Formula & Space group & System & Method & M_tot per cell [μB] & Maximum local spin moment [μB] \\
\hline
ordered MgSi₀.₅Ge₀.₅O₃ & R3 & In_{Si}, site fraction 1/4 & mBJ & 1 & 0.120 \\